First-principles data

formula; space group; method; absolute local spin moment on Fe including SOC [Bohr magnetons]; absolute local spin moment on Ir including SOC [Bohr magnetons]; total spin moment (SOC included) [μB per formula unit]
FeIr3; I4/mmm; r2SCAN; 3.20; 0.15; 3.53